Sc2Au6In (C2/m) by r2SCAN => second-order elastic constant C11 208 GPa, second-order elastic constant C12 76.2 GPa, second-order elastic constant C13 107 GPa, second-order elastic constant C22 180 GPa, second-order elastic constant C23 80.8 GPa, second-order elastic constant C33 198 GPa
BiCdO2I (P21/m) by r2SCAN+rVV10 => shortest Bi–O bond length 2.14 Å, shortest Cd–O bond length 2.27 Å, shortest Cd–I bond length 2.87 Å